An N atom (bonded to 2 C and Hf; one of 2 alike) of intact adsorbed HfCp(NMe2)3 on hydroxylated wurtzite ZnO(0001), with 5.6 bridging OH per nm² (coverage 0.92 per nm²) was studied in HSE06 ΔSCF on r²SCAN+rVV10 geometries (remark: its lab check passed, but had no case like this; the slab has an unscreened polarization field; partly dissociated, with a bond stretched by over 18%; the slab's own field lowers the top's lines by roughly 0.2 eV against the substrate's; a bond of the surface opens), where its N 1s core-level binding energy (CLBE, from the surface's pre-adsorption vacuum level, aligned to one measured peak) equals 399.84 eV.
An N atom (in F2N; bonded to 2 F, and to N of the surface) of reacted NF3 (split into F2N (on N) and F (on Hf)) on aminated m-HfO₂(001) with 3.8 bridging NH₂/nm² and 3.8 bridging OH/nm² (adsorption density 0.95 nm⁻²) was studied in r²SCAN ΔSCF on r²SCAN+rVV10 geometries (remark: its lab check passed, but had no case like this; the surface is metastable, as it has a lower form; other products may be lower; less sure, as electrons probably drifted into a level that the hole pulls down), where its N 1s core-level binding energy (CLBE, from the surface's pre-adsorption vacuum level, aligned to one measured peak) equals 409.94 eV.